According to DFT (PBEsol), Rb4Al3In3 (space group Imm2) (remark: doubtful: the cell and its end members may not have kept one structure) has a ΔH_mix relative to Rb2In3 (I4/mmm) and Rb2Al3 (I4/mmm) of 37.85 meV/atom.